Within RPBE at r2SCAN's lattice, B on Al's site next to Ca on Al's site in wurtzite AlN (P63mc) (charge 0, Cs symmetry, local vibrational mode: the 2nd highest of 2) (remark: may lie within the host's longitudinal optical band) is found to have a harm. freq. of 939 1/cm.
Within PBE0-D3(BJ) on r2SCAN+rVV10 geometries, one Cl2 molecule in amorphous GeSe2 (at one cell's lowest site, centred 3.14 Å from the nearest atom of the undisturbed glass, closest contact Cl to Se 2.93 Å) (remark: not checked against measurements; a learned potential made the glass; for the intact gas, which may also react with the glass) is found to have an E_sol (vs. free gas, < 0 if bound) of -0.56 eV.
GaN(10-10):OH,H (one OH per top Ga, one H per top N) + 4.1 HCl nm⁻² (0.99 nm² supercell) was studied in r2SCAN+rVV10 (remark: a rebuilt layer, which a real surface needn't reach), where its mean net atomic charge (Bader) before modification, surface Ga that gains 1 added Cl neighbours equals 1.75 e, its post-modification mean Bader charge of surface Ga bound to 1 added Cl equals 1.68 e, its d_bb(Ga–N), mean over intact back bonds, before modification, surface Ga bonded to 1 added Cl equals 1.946 angstrom and its mean bond distance from surface Ga carrying 1 added Cl to its back-bonded N neighbours, intact bonds, after modification equals 1.936 angstrom.
An Y–Al defect pair (Y_Ge–Al_Ge) in quartz-type germanium dioxide (charge -1, spin 1/2, about C1 symmetry, nucleus: O with 1 Al at 1.72 Å and 1 Ge at 1.72 Å, 2.63 Å from the atom with the most spin) was studied in r2SCAN on HSE06 geometries (remark: in a test radical the isotropic part was over 25% off the all-electron value), where its ¹⁷O Fermi contact term equals -2.77 MHz and its anisotropic ¹⁷O hyperfine coupling constant b (A∥ = a + 2b) equals -9.13 MHz.
the gas-phase reaction Ru(C2H5)Cp(CO)2 + Si(CH3)(OSiH3)3 → Ru(C2H5)(CH3)(CO)2 + Si(OSiH3)3(cyclo[CHCHCHCHCH]) (second reactant: a molecular model of a methyl; surface modeled: a low-k organosilicate) was studied in ωB97X-D3(BJ), where its bond length r(Ru–C) (reactant 1, reacting bond) equals 2.25 angstrom, its Mayer bond order (MBO) of the reactive Ru–C bond in the first reactant equals 1.82, its Ru partial charge in the first reactant (Hirshfeld scheme) equals 0.33 e, its bond distance d(Si–C) (reactant 2, reacting bond) equals 1.84 angstrom, its Mayer bond order (MBO) of the reactive Si–C bond in the second reactant equals 1.22 and its Hirshfeld charge q(Si) at the reaction centre of the second reactant equals 0.57 e.
Within r2SCAN meta-GGA, a Zn atom (bonded to 2 O and 2 H; to 3 O without the defect; 1.55 Å from the defect) at an O vacancy holding two H (charge 0; as two H on metals; the missing O was bonded to 4 Zn; nearest metals Zn at 1.6 Å, Zn at 1.8 Å, Zn at 2.3 Å, Zn at 2.6 Å and Zn at 3.4 Å) in amorphous gallium-zinc oxide (1:2 Ga:Zn) (remark: such values missed their lab check; a learned potential made the glass; the sign means little, as η is near 1) is found to have a ⁶⁷Zn C_Q of 15.2 MHz and a η (EFG) of 0.92.
Y incorporated on the Sn sublattice (Y_Sn) in rutile tin dioxide (P42/mnm) (charge +1, spin 1, about C2v symmetry, nucleus: O with 2 Sn at 2.04 Å and 1 Y at 2.18 Å, 3.01 Å from the atom with the most spin, mean of 2 alike) was studied in HSE06 hybrid DFT, where its principal component of A(¹⁷O) with the smallest absolute value equals 0.33 MHz, its ¹⁷O A-tensor eigenvalue of intermediate magnitude equals -1.57 MHz, its largest-magnitude principal value of the ¹⁷O hyperfine tensor equals -6.35 MHz and its core-polarization contribution to the ¹⁷O isotropic hyperfine coupling constant equals 2.19 MHz.
Within r2SCAN-D4//ωB97X-D3(BJ), the gas-phase dissociative ionization e⁻ + PH(NMe2) → PH + NMe2⁺ (rearranged) + 2 e⁻ (remark: not checked against measurements) is found to have a thermodynamic threshold (T = 0 K) of 8.73 eV.
A free-standing (0001) slab, 0.52 nm thick, of Pd2Al3 (P-3m1) (5 atomic layers, Al termination top and bottom, bulk-truncated d_12(Al–Pd) = 1.02 Å, 300 K, I ∥ [11-20], site-projected within atomic spheres) was studied in r2SCAN meta-GGA, where its fraction of the ballistic conductance carried by layer 1 from the top (Al) equals 9.0 %, its fraction of the ballistic conductance carried by layer 2 from the top (Pd) equals 37.2 % and its fraction of the ballistic conductance carried by layer 3 from the top (Al) equals 7.6 %.
Within DFT (PBEsol), a 5-atom Ta cluster on monolayer MoSe2 (lowest form found, unreacted with the surface) (remark: the same calculation in r2SCAN+rVV10 missed its lab check; a larger cell may hold a lower, longer shape; rests on an intact structure that is metastable against reacting with the surface; the program warned about an electronic state) is found to have a dissociation energy for loss of one atom as an isolated adatom of 4.19 eV.
The band of the O-H stretch of weakly hydrogen-bonded OH bonded to Ga (one mode per cell) at the reacting site after the step O-H* + MoO2Cl2 → O-MoO2Cl* + HCl on GaAs(110) slab with a single H adsorbed on every top-layer As and a single OH on every top-layer Ga (1.4 nm² surface cell) was studied in DFT (PBEsol) (remark: not checked against measurements; the product may have lower forms; rough, from few k-points), where its I_IR per cell (in-plane, x + y) equals 280 km/mol.
CH3NHCCH adsorbed on Al/Cu-terminated θ-CuAl2(101) was studied in detailed balance with unit sticking on RPBE//rev-vdW-DF2 (remark: the same calculation in rev-vdW-DF2 missed its lab check on binding energies), where its log10(k_des/s⁻¹) at 200 °C equals -0.4, its log10(k_des/s⁻¹) at 300 °C equals 2.9 and its log10(k_des/s⁻¹) at 400 °C equals 5.2.